HSE06 on r²SCAN geometries gives an O atom (bonded to 2 In, 1 Ga and 1 Zn; 3.01 Å from the defect) at an O vacancy (charge 0; the missing O was bonded to 1 In, 1 Ga and 2 Zn; nearest metals In at 1.6 Å, Zn at 1.8 Å, Ga at 2.3 Å, Zn at 2.8 Å and Ga at 3.4 Å) in a-InGaZnO4 (cooling rate 270 K/ps) (remark: such values missed their lab check; a learned potential made the glass) a ¹⁷O NMR quadrupolar coupling parameter C_Q of 2.84 MHz.